First-principles data

We ran B2GP-PLYP-D3(BJ)//ωB97X-D3(BJ) on the SnCl3 + I⁻ channel of DEA to gaseous SnCl3I (remark: not checked against measurements) and found that its Eth (thermochemical, 0 K) is -0.46 eV.
We ran r²SCAN ΔSCF on a Ga atom (with a share of the trapped electrons; neighbours O at 1.92, 1.96, 2.03 and 2.18 Å; nearest metal Ga at 2.48 Å; 4.47 Å from the defect) at interstitial H (charge -1; as a hydroxyl; nearest metals Ga at 2.4 Å, Ga at 2.4 Å, In at 2.5 Å, In at 2.6 Å and Ga at 3.0 Å) in amorphous InGaO_x (In/Ga = 1/5) (remark: not checked against measurements; a learned potential made the glass; metals trap two of the electrons, and in HSE06 such forms are almost never as stable as charge +1; without the cell's charged background, about 0.2 eV higher per unit of positive charge) and found that its Ga 2p chemical shift in binding energy, referenced to the average of all Ga sites in the defect-free film is -0.30 eV.
We ran r²SCAN+rVV10 on Hf0.5Zr0.5O2 (polar orthorhombic, Pca2_1) co-doped with La on 3.12% and Sc on 3.12% of cation sites, with charge-compensating vacancies on 1.56% of the O sublattice (unstressed, one Hf15Zr15LaScO63 SQS, uniform polarization inversion, polar → tetragonal → reversed polar) (remark: not checked against measurements; the tetragonal structure is distorted) and found that its switching barrier Eb is 55.8 meV per formula unit, its energy difference between the reversed and initial states at fixed dopant positions is 27.1 meV per formula unit and its half the switched polarization along c is 48.5 μC/cm².
We ran harmonic transition-state theory on optB88-vdW//rev-vdW-DF2 on the reaction HCO* → CH* + O* on Pt(111) (remark: the same calculation in rev-vdW-DF2 missed its lab check on barriers) and found that its 200 °C forward rate constant, log10(k/s⁻¹) is -10.3, its 300 °C forward rate constant, log10(k/s⁻¹) is -6.6, its 400 °C forward rate constant, log10(k/s⁻¹) is -3.9 and its lg(k_rev/s⁻¹) at 300 °C, site-normalised, unit coverages is -1.5.
When the splitting of surface-bound CH3NH into surface-bound CH3N and one hydrogen adatom on the nickel/silicon-terminated (010) face of NiSi (b the shortest axis, c the longest) is calculated with optB88-vdW//rev-vdW-DF2 (remark: not checked against measurements), the energy change of the surface reaction, each species adsorbed on its own is -0.30 eV.
We ran DFT-r2SCAN on Ba-doped monoclinic ZrO2 (P21/c) with Ba on 6.25% of cation sites and charge-compensating vacancies on 3.12% of O sites (Zr30Ba2O62 SQS supercell, one configuration, matched to the polar phase's (001) plane at +2% biaxial strain, own lowest-energy orientation) (remark: not checked against measurements) and found that its orientationally averaged static dielectric constant, clamped cell is 20.6, its εzz(0) at fixed strain, z along the film normal, long and twofold axes perpendicular to z is 22.6, its one third of the trace of the optical dielectric tensor is 4.77, its ε_min^S (static, smallest principal value) is 17.8, its median principal value of the static relative permittivity tensor, constant strain is 21.3 and its highest principal static relative permittivity at constant strain is 22.8.
When rutile TiO2 with 1 Ge for Ti in 8 formula units ((101) film clamped to the lattice of RuO2, space group P-1) is calculated with r²SCAN+rVV10 (remark: not checked against measurements), the average bond length at the Ti sites is 1.946 Å, the shortest Ti–ligand distance is 1.892 Å, the effective number of neighbours coordinating titanium is 5.9, the maximum titanium offset with respect to its site in the ideal structure is 0.08 Å, the average bond length at the Ge sites is 1.899 Å and the shortest Ge–ligand distance is 1.883 Å.
We ran PBE0-D3(BJ)//ωB97X-D3(BJ) on dissociative electron ionisation of an isolated RuF(CO) molecule into RuF⁺, neutral CO and 2 outgoing electrons (remark: not checked against measurements) and found that its Eth (thermochemical, 0 K) is 10.39 eV.
When the reaction O-H* + MoCl5 → O-MoCl4* + HCl at a full inhibitor layer of HCOOH (bound by HCOOH + OH* → CHO2* + H2O; 4.5 per nm²), less one molecule per cell, on a-Al2O3 with an OH site density of 7.2 sites/nm² (1.11 nm² supercell) is calculated with HSE06-D3(BJ)//r²SCAN+rVV10 (remark: not checked against measurements; one patch of a glass that a learned potential made; the slab has a lower form), the transition-state level, with the zero of energy at the separated reactants is 0.52 eV, the energy barrier with respect to the adsorbed state is 2.11 eV, the transition-state energy difference between the inhibited and uninhibited surfaces (inhibited − uninhibited, each at its best site) is 1.97 eV, the ΔE, separated reactants → adsorbed products is -1.08 eV and the reaction energy including product desorption, relative to the separated reactants is -0.57 eV.
When wurtzite AlN with Mg on 12.5% of the cation sites and Zr on 12.5% of the cation sites (stress-free, one quasi-random Al36Mg6Zr6N48 cell) is calculated with DFT (LDA) (remark: not checked against measurements), the unit-cell dimension a is 3.199 Å and the lattice constant c is 4.952 Å.
We ran DFT-HSE06 on wurtzite Zn0.67Mg0.33O with Ce on 2.08% of the cation sites and compensating vacancies on 2.08% of the cation sites (stress-free, one quasi-random Zn30Mg16CeO48 cell) (remark: not checked against measurements) and found that its longitudinal wave velocity along the c axis at constant electric displacement is 6.73 km s⁻¹.
We ran r²SCAN+rVV10 on a surface Zn atom (bonded to 4 O; 1.5 Å below the adsorbate-free surface's top heavy atom) beside the adsorbed product of the step O-H* + O-Mg(C5H5)* → (O)2Mg* + CpH (earlier: MgCp2 binds at O-H and loses Cp as CpH) on amorphous InGaZnO4 with 6.9 OH per nm² (coverage 0.86 per nm²) (remark: one small patch, and a learned potential made the glass; the surface is metastable, as it has a lower form; the product may have lower forms) and found that its shortest Zn–O bond is 1.87 Å and its length of the longest zinc–oxygen bond is 2.07 Å.